DFT results

We ran r²SCAN+rVV10 on PtTe (#166) and found that its vibrational free energy (50 K) is 22 meV/atom, its vibrational free energy (100 K) is 16 meV/atom, its vibrational free energy (200 K) is -10 meV/atom, its vibrational free energy (298 K) is -47 meV/atom, its vibrational free energy (600 K) is -205 meV/atom and its vibrational free energy (1000 K) is -474 meV/atom.

We ran r²SCAN+U+rVV10 on CoMn3O8 (#166) and found that its vibrational free energy (50 K) is 83 meV/atom, its vibrational free energy (100 K) is 82 meV/atom, its vibrational free energy (200 K) is 77 meV/atom, its vibrational free energy (298 K) is 67 meV/atom, its vibrational free energy (600 K) is 2 meV/atom and its vibrational free energy (1000 K) is -138 meV/atom.